According to HSE06, Pb3O4 (red lead) in Pbam has a length of lattice vector a of 7.148 angstrom, a b lattice parameter of 9.945 angstrom and a unit-cell parameter c of 3.439 angstrom. At the optB88-vdW level, Pd2Au2Cu in C2/m shows an electronic density of states near the Fermi level (within about 0.2 eV) of 0.359 states/eV per atom. At the PBEsol level, Ga6Sn in P4/nbm (remark: without LO-TO splitting) shows an ω_max(Γ) of 207 cm^-1. At the LDA level, WMoCr in P3m1 shows an electronic density of states near the Fermi level (within about 0.4 eV) of 0.641 states/eV per atom. At the PBEsol level, Si substituting for In in Ba3In2P4 in C2/c (1 in 8) shows an energy of substitution of 0.71 eV. At the r2SCAN+D3(BJ)-ATM+SOC level, a (110) slab of half-Heusler LiGaSi (10.3 Å thick film) (remark: doubtful: it includes the strain energy of another functional's geometry) shows an E_surf of 1.27 J m⁻². According to PBEsol, Ce2Cu2O2TeS in Imma has a total magnetic moment per atom of 0.25 μ_B/atom. At the r2SCAN level, a (100) slab of Cs3AgF4 in Immm (4.0 Å thick film) shows a conduction band minimum below the vacuum level of 0.50 eV. At the r2SCAN+SOC level, the (110) surface of cubic Rb3Bi in Fm-3m (9.5 Å film) shows an electronic density of states near the Fermi level (within about 0.2 eV) of 0.586 states/eV per atom. At the r2SCAN level, the (001) surface of Mg3PdZn in C2/m (11.3 Å film) shows a calculated electronic band gap of 0.00 eV. According to r2SCAN, TiTaCo2 in P4/mmm has an electronic density of states near the Fermi level (within about 0.4 eV) of 0.725 states/eV per atom. According to WC, Cs2KRbHg2Te2 in P4222 (remark: doubtful: it includes the strain energy of another functional's geometry) has a mixing energy relative to CsRbHgTe and CsKHgTe in the P4222 structure of 6.938 meV per atom. According to HSE06, a neutral vanadium antisite on the copper site in V6RhCu in Pm-3 (32-atom host supercell, chemical potentials taken from the elemental phases) (remark: doubtful: it includes the strain energy of another functional's geometry) has a formation enthalpy of -1.09 eV. According to Stillinger-Weber (force field), Cd2STe in I-42d has an elastic constant C44 of 29.95 GPa, a Poisson's ratio (Hill) of 0.270, an isotropic aggregate V_P of 3.942 km s⁻¹, a transverse acoustic velocity v_T in polycrystalline form of 2.213 km s⁻¹ and a Debye temperature from elastic constants of 238.5 K. At the PBEsol level, a slab cut parallel to the (001) plane of Ca2In2Bi3 (~10 Å slab cut parallel to {0001} of the hexagonal parent structure, with Tl occupying the outermost In sites) shows an electronic density of states near the Fermi level (within about 0.2 eV) of 0.372 states/eV per atom. At the HSE06 level, a (110) slab of YbHg in Pm-3m (15.6 Å thick film) shows a calculated electronic band gap of 0.00 eV.